First-principles data

1. beta-diarsenic tritelluride (space group R-3m): HSE06+D3(BJ) computed energy band gap 0.28 eV; vs expt.: As2Te3 (monoclinic, C2/m): band gap = 1.0 eV (0 K)